Simulation summary

crystal	space group	case	method	V_solid at the calculated melting point Tm (ab initio MD) [Å3/atom]
Ba2Sb	I4/mmm	temperature: melting, phases: both	ab initio molecular dynamics (r²SCAN, at a learned potential's melting point)	46.57
tetragonal SmPd2Al2	P4/nmm, #129	temperature: melting, phases: both	ab initio molecular dynamics (r²SCAN, at a learned potential's melting point)	19.82